DFT results

formula & symmetry & system & theory & remark & result \\
\hline
Sc5YN6 & C2/m, monoclinic & - & PBE & doubtful: it includes the strain energy of another functional's geometry & formation energy -1.8 eV/atom \\
BiScO3 & R3c, rhombohedral & - & r²SCAN & - & calculated smallest direct gap 3.610 eV \\
TiSnS4 & Imma & +1% uniaxial strain along [010] & SevenNet-l3i5 (machine-learned potential) & - & energy relative to the unstrained cell 0.335 meV/atom; uniaxial stress, positive in tension 0.469 GPa \\
Ta3Mo5 & Pmmm & -3% biaxial strain in the (010) plane & EAM (force field) & - & volume 16 Å³/atom \\
InGaAlSb3 & Imm2, orthorhombic & - & PET-OMAD-S (machine-learned potential) & - & volume 31 Å³/atom \\
ordered SnS1.5Se0.5 & - & nanosheet & PBE & doubtful & electron affinity 4.9 eV \\
Mo6IrAu & Pm-3 & +3% biaxial strain in the (110) plane & PET-OMAD-S (machine-learned potential) & - & volume 16 Å³/atom \\
TiSn3S7Te & R3m, rhombohedral & - & PBEsol & doubtful: the gap is so narrow that the bands may be crossed or inverted & calculated smallest direct gap 0.265 eV \\